Calculated properties

With LAK, we obtain for the (001) surface of RaTe (Fm-3m) (10.7 Å film) (remark: doubtful: it includes the strain energy of another functional's geometry) a surface energy of 0.28 J/m2. Calculations on the (100) surface plane of orthorhombic PtCa₂O₄ (Pbam) (14.3 Å thin film) with hybrid DFT (HSE06) yield a surface energy of 1.97 J/m2. With rev-vdW-DF2, we obtain for the (10-10) surface plane of hexagonal SnPdLa (P-62m) (13.1 Å thin film) (remark: doubtful: it includes the strain energy of another functional's geometry) a surface energy of 1.20 J/m2. With DFT (PBEsol), we obtain for the (100) surface plane of tetragonal NiFe₂As (I4/mmm) (3.5 Å thin film) a surface energy of 1.80 J/m2. With PET-MAD-S 1.6 (machine-learned potential), we obtain for the (010) surface of YAsS (Pnma) (9.4 Å film) a surface energy of 1.31 J/m2. With DFT (PBEsol), we obtain for the (100) surface plane of tetragonal Ni₂TbGe₂ (I4/mmm) (8.0 Å thin film) a surface energy of 1.64 J/m2. Calculations on the (110) surface plane of tetragonal RhCaN (P4/mmm) (10.1 Å thin film) with r2SCAN+SOC yield a surface energy of 0.84 J/m2. With r2SCAN+D3(BJ)-ATM, we obtain for the (010) surface of Hg3S2Se (Cc) (19.0 Å film) a surface energy of 0.31 J/m2. Calculations on the (010) surface plane of orthorhombic WYN₃ (Ama2) (14.5 Å thin film) with optPBE-vdW (remark: doubtful: it includes the strain energy of another functional's geometry) yield a surface energy of 1.18 J/m2. With SCAN+rVV10, we obtain for the (110) surface plane of tetragonal Mg₃BN₃ (P4/mmm) (6.5 Å thin film) (remark: doubtful: it includes the strain energy of another functional's geometry) a surface energy of 0.97 J/m2. With hybrid DFT (HSE06), we obtain for the (11-20) surface plane of hexagonal ZnCuLa₂Si₂ (P-6m2) (4.2 Å thin film) (remark: doubtful: it includes the strain energy of another functional's geometry) a surface energy of 1.23 J/m2. With vdW-DF3-opt1, we obtain for the (110) surface plane of tetragonal Rh₅Ru₄ (I4/mmm) (11.3 Å thin film) (remark: doubtful: it includes the strain energy of another functional's geometry) a surface energy of 3.53 J/m2. With hybrid DFT (HSE06), we obtain for the (010) surface plane of orthorhombic InHg₂RbTe₄ (I222) (8.8 Å thin film) a surface energy of 0.07 J/m2. Calculations on the (11-20) surface plane of hexagonal ZrYB₄ (P6/mmm) (9.6 Å thin film) with PET-MAD-S 1.6 (machine-learned potential) yield a surface energy of 2.71 J/m2. With SOGGA, we obtain for the (110) surface of CsClF (I4/mmm) (12.0 Å film) (remark: doubtful: it includes the strain energy of another functional's geometry) a surface energy of 0.10 J/m2. With optB88-vdW, we obtain for the (100) surface plane of tetragonal RuLaGe₃ (I4mm) (6.6 Å thin film) (remark: doubtful: it includes the strain energy of another functional's geometry) a surface energy of 1.16 J/m2.